Simulation summary

PET-OMat-S (machine-learned potential) predicts that hexagonal Mo3Nb2N5 [P-6m2, #187] has a bulk modulus B0 of 330 GPa.
DFT-r2SCAN predicts that KHfS2 [R-3m] has a bulk modulus B0 of 65 GPa.
DFT-PBEsol predicts that tetragonal SnAuCo2 [P4/mmm, #123] has a bulk modulus B0 of 186 GPa.
PET-OMat-S (machine-learned potential) predicts that monoclinic Al5PtCo2Ni2 [C2/m, #12] has a bulk modulus B0 of 163 GPa.
DFT-PBEsol predicts that cubic titanium monoantimonide [P213, #198] (on the lattice of ZrSb) has a bulk modulus B0 of 55 GPa.
DFT-r2SCAN gives tetragonal CoRu2MgC [P4/mmm, #123] a bulk modulus B0 of 231 GPa.
HSE12 predicts that full-Heusler AlCo2Mn (remark: doubtful) has a bulk modulus B0 of 103 GPa.
PET-OMat-S (machine-learned potential) predicts that triclinic ordered In0.25Al0.75Sb0.25As0.75 [P1, #1] has a bulk modulus B0 of 57 GPa.
PET-OMat-S (machine-learned potential) gives rhombohedral Sn4ZnCo2 [R-3m, #166] a bulk modulus B0 of 84 GPa.
DFT-PBEsol gives SrY2Se4 [P2/m] a bulk modulus B0 of 43 GPa.
SevenNet-l3i5 (machine-learned potential) gives tetragonal AlAu3Sr2Si4 [P-4m2, #115] a bulk modulus B0 of 86 GPa.
DFT-PBEsol predicts that monoclinic Pd4Os3 [C2/m, #12] has a bulk modulus B0 of 282 GPa.